DFT results

1. Bi1 Sb1 Te3 in P2/m, Sn_Sb, ordered phase of the alloy: DD-RSH-CAM Sn–Te nearest-neighbour bond length for charge -1 3.06 angstrom, magnitude of the Sn displacement from its lattice site for defect charge -1 0.04 angstrom